PBEsol on HSE06 geometries gives Fe on Ga's site next to P on N's site in wurtzite GaN in P63mc (charge +1, spin 2, about C3v symmetry, nucleus: Ga with 4 N at 1.94 to 1.99 Å, 4.76 Å from the atom with the most spin) (remark: may be spin-contaminated) an e²qQ/h for ⁶⁹Ga of 10.8 MHz and an integrated spin magnetization in the atom's Voronoi volume of 0.001 electrons.